Calculations on substitutional Al in cubic diamond (C) (ground-state structure at each charge state q) with r2SCAN meta-GGA yield a relaxation volume of the defect with charge +1, electron chemical potential at the VBM of 10.3 Å3, a relaxation volume for q = +1, EF at the CBM of 11.1 Å3, a formation energy shift per percent of tensile biaxial (001) strain, q = +1, at EF = EV of -517 meV/%, a strain sensitivity of the defect formation energy under [110] uniaxial tensile stress, signed minimum over orientations (q = +1, Fermi level at VBM) of -281 meV/% and a strain coefficient of the formation energy (tension positive) for uniaxial loading along [110] with free lateral relaxation, most positive over orientations, charge +1, Fermi level at EV of -230 meV/%.